{"formula": "BaNp2F8", "sg": "C2/m", "xc": "r2SCAN", "energy above the convex hull [meV/atom]": 31, "cohesion energy [eV per atom]": 5.79, "mass density [g cm⁻³]": 7.35, "formation enthalpy with spin-orbit coupling [eV per atom]": -4.128}
{"formula": "MgNiMnO(PO4)2", "sg": "Pnma", "xc": "r2SCAN+U shifted to the HSE06 gap", "computed offset of the absorption onset above the band gap [eV]": 0.90, "photon energy hν at the 10 per micron onset of direct absorption [eV]": 4.26, "α at 589 nm (direct transitions only) [per μm]": 0.00, "ideal solar cell efficiency for a 0.5 μm thick absorber with direct absorption only [%]": 5.0}
{"formula": "Ba2InGa2", "sg": "C2/c", "xc": "r2SCAN", "worst-axis resistivity scaling figure of merit ρ_0 × λ [×10⁻¹⁶ Ω m²]": 52.8}
{"formula": "Zr2InSb3", "sg": "P-4m2", "xc": "r2SCAN", "density of states at the Fermi level with spin-orbit coupling [per eV per atom]": 0.35}